First-principles data

1. reaction GaClBr(g) + e⁻ → GaBr⁻(g) + Cl(g): B2GP-PLYP-D3(BJ)//ωB97X-D3(BJ) (remark: not checked against measurements) 0 K thermochemical threshold energy 1.78 eV
2. the gas-phase dissociative electron attachment e⁻ + HNCO → NCO⁻ + H, parent molecule: isocyanic acid: B2GP-PLYP-D3(BJ)//ωB97X-D3(BJ) (remark: not checked against measurements) 0 K thermochemical threshold energy 1.13 eV
3. reaction CFCl(g) + e⁻ → CCl⁻(g) + F(g): CCSD(T)//ωB97X-D3(BJ) (remark: not checked against measurements) 0 K thermochemical threshold energy 3.75 eV
4. gas-phase dissociative ionization e⁻ + GeCl2(NEtMe) → GeCl2 + NEtMe⁺ (rearranged) + 2 e⁻: r²SCAN-D4//ωB97X-D3(BJ) (remark: not checked against measurements) 0 K thermochemical threshold energy 6.60 eV